Computed values

| Compound | Case | Method | Remark | Log10 of the uptake rate on Ru(0001) over that on hydroxylated Si3N4 (150 °C) |
|---|---|---|---|---|
| Ru(0001) (bare) vs. β-Si₃N₄(0001) (OH: 6.0 nm⁻², NH: 6.0 nm⁻²) | initial uptake of tricarbonyl(trimethylenemethane)ruthenium after the inhibitor aniline (100 Pa; a layer with a one-molecule gap in each cell wherever it stays), precursor at 10 Pa | transition-state theory on optB88-vdW//r2SCAN+rVV10 (no better than guessing on published processes) | r2SCAN+rVV10 missed its lab check on sticking probabilities; first steps on ideal surfaces, not a film's selectivity; the slab has a lower form; this approach missed its lab check on selectivity; uptake on Ru(0001) may be too high; uptake on hydroxylated Si3N4 may be too low | 12.8 |